Q: What does DFT-r2SCAN give for hexagonal BaN2Th (P63/mmc, No. 194)?
A: The shear modulus is 50 GPa and the Young's modulus is 132 GPa.

Q: What does DFT-r2SCAN give for cubic H4V3 (Fd-3m, No. 227)?
A: The shear modulus is 57 GPa and the Young's modulus is 151 GPa.

Q: What does DFT-r2SCAN give for double perovskite Bi2MnNiO6 (P21/c, No. 14)?
A: The shear modulus is 67 GPa and the Young's modulus is 176 GPa.

Task: estimate the DFT-r2SCAN result for hexagonal AcHg2 (P6/mmm, No. 191).
Answer: shear modulus 24 GPa and Young's modulus 62 GPa

Q: What does DFT-r2SCAN give for tetragonal GaGeMn2 (I4mm, No. 107)?
A: The shear modulus is 57 GPa and the Young's modulus is 132 GPa.

Task: estimate the r2SCAN+rVV10 result for tetragonal Cu2HgSnTe4 (I-42m, No. 121).
Answer: shear modulus 20 GPa and Young's modulus 54 GPa

Q: What does DFT-r2SCAN give for hexagonal AuInYb (P-62m, No. 189)?
A: The shear modulus is 29 GPa and the Young's modulus is 77 GPa.

Task: estimate the r2SCAN+rVV10 result for RaZnBi2 (I4/mmm).
Answer: shear modulus 22 GPa and Young's modulus 55 GPa